Computed values

triclinic ZnAlSiN3 in P1, Pb(Al), 1 in 6 | r²SCAN | total spin magnetic moment of the cell 0.998 μ_B | largest atomic spin magnetic moment 0.180 μ_B